- ordered GeSe0.25S0.75 (space group #2), Cr_i, ordered phase of the alloy: HSE distance between Cr and its nearest neighbor S in the +3 charge state 2.36 Å, distance between Cr and its nearest neighbor S in the +2 charge state 2.37 Å, distance between Cr and its nearest neighbor S in the +1 charge state 2.40 Å, distance between Cr and its nearest neighbor S in the 0 charge state 2.28 Å